DFT results

At the GFN1-xTB (tight binding) level, alpha-gallium sesquioxide [R-3c] (under biaxial strain of +1.5% in the (0001) plane) shows a strain energy of 4.288 meV atom⁻¹ and an avg. in-plane stress (+ = tension) of 4.266 GPa.